First-principles data

With RPBE//r²SCAN+rVV10, we obtain for the etch step (*F)(*O)3ZnF → the surface without it + ZnF2(g) (ZnF2 leaving; once the site has reacted with 2 HF) on clean (10-10) face of ZnO in the wurtzite structure (supercell cross-section 1.34 nm²) (remark: not checked against measurements) a ΔE_rxn (to separated products) of 1.95 eV and a desorption energy E_des of the volatile product of 0.67 eV.
Calculations on the decomposition of chemisorbed or physisorbed CH3C(CH2)CH3 to surface-bound CH3C(CH)CH3 and H on Al/Ru-terminated RuAl(110) with rev-vdW-DF2 (remark: not checked against measurements) yield a reaction energy at infinite separation of the adsorbed species of -0.14 eV.
With rev-vdW-DF2, we obtain for the elementary step IrF6* + * → IrF5* + F* on Ir(100) (remark: this method puts whole depositions too far uphill) a reaction energy at infinite separation of the adsorbed species of -1.43 eV.
With rev-vdW-DF2, we obtain for the reaction Rh(EtCp)(cod)* → Rh(cyclo[C(CHCH3)CHCHCHCH])(cod)* + H* on Rh(211) (cod: 1,5-cyclooctadiene) (remark: this method puts whole depositions too far uphill; an adsorbate's ring lies on the surface, and has nearly left its metal; a bond is so stretched that an adsorbate may be little more than its pieces) a reaction energy at infinite separation of the adsorbed species of -1.14 eV.
With rev-vdW-DF2, we obtain for the reaction Ni(CH3N(CH2)CH2CH(CH3)O)* → Ni* + CH3N(CH2)CH2CH(CH3)O* on Ni(111) (remark: this method puts whole depositions too far uphill) a reaction energy at infinite separation of the adsorbed species of 0.32 eV.
Calculations on the reaction CH3* + H* → CH4(g) (recombinative desorption) at the two atoms of the upper terrace's last dimer (Si-CH3 and Si-H) on otherwise clean Si(001)-(2×1) with rebonded SB step edges (periodic surface cell, 4.73 nm²) with rev-vdW-DF2//r²SCAN+rVV10 (remark: not checked against measurements; other bonds change too; the steps were kept buckled, though a level form with spins is lower in some methods) yield a ΔE_rxn (separated products) of 1.54 eV.
Calculations on the reaction Al(N(CH3)2)2(hfac)* → Al(N(CH3)2)(hfac)* + N(CH3)2* on Al/Cu-terminated η2-CuAl(001) (axes b < c < a) (hfac: hexafluoroacetylacetonate) with optB88-vdW//rev-vdW-DF2 (remark: this method puts whole depositions too far uphill) yield a reaction energy at infinite separation of the adsorbed species of -0.12 eV.
With rev-vdW-DF2, we obtain for the reaction Zn(iPr-amd)(C2H5)* → Zn(iPr-amd)* + C2H5* on Cu(111) (iPr-amd: N,N'-diisopropylacetamidinate) (remark: this method puts whole depositions too far uphill) a reaction energy at infinite separation of the adsorbed species of 0.00 eV.